DFT results

Task: estimate the r2SCAN+rVV10//rev-vdW-DF2 result for the fragmentation Ta(NH₂)Cl₂(a) → TaCl₂(a) + NH₂(a) on (10-11)-oriented ε-TaN with nitrogen termination (remark: the same calculation in rev-vdW-DF2 missed its lab check).
Answer: activation barrier relative to the adsorbed reactant 0.77 eV

Q: What does r2SCAN-D4//ωB97X-D3(BJ) give for the gas-phase dissociative electron attachment e⁻ + GeH3(iBu) → GeH3 + iBu⁻ (remark: not checked against measurements)?
A: The 0 K thermochemical threshold energy is 3.01 eV.